r²SCAN predicts that an O atom (bonded to 2 In and 2 Zn; 3.49 Å from the defect) at an O vacancy holding two H (charge 0; as one H on metal and a hydroxyl; the missing O was bonded to 3 In; nearest metals In at 2.0 Å, In at 2.1 Å, In at 2.3 Å, Zn at 3.0 Å and Zn at 3.2 Å) in glassy InGaZnO4 (remark: not checked against measurements; a learned potential made the glass; it may ionize in a larger cell; includes a lasting rearrangement of the glass; with the core hole its sign may differ) has an initial-state O 1s binding-energy shift (relative to its element's mean in the defect-free film) of 0.18 eV and an initial-state O 1s binding-energy shift (relative to the same atom without the defect) of 0.11 eV.